PbCdF6 in R-3, No. 148; SevenNet-l3i5 (machine-learned potential); formation energy -2.09 eV per atom
Ga2Al2ScN5 in R3m, No. 160; MACE-MPA-0 (machine-learned potential); formation energy -1.06 eV per atom
CdKSbBr3Cl3 in P1, No. 1; LDA (remark: doubtful: it relaxed to a cell whose proportions differ from the given one's by over 8%); formation energy -1.31 eV per atom
SnIn5 in Cmmm, No. 65; LDA (remark: doubtful: it includes the strain energy of another functional's geometry); formation energy 0.04 eV per atom
WV2Si2 in P4/mbm, No. 127; r2SCAN; formation energy -0.40 eV per atom
ZnCd2Te3 in Cmc2_1, No. 36; vdW-DF2 (remark: doubtful: it includes the strain energy of another functional's geometry); formation energy -0.41 eV per atom
AgGaGeS4 in I-4; r2SCAN; formation energy -0.56 eV per atom
Al2GaInN3As in Pm, No. 6; PBEsol; formation energy -0.38 eV per atom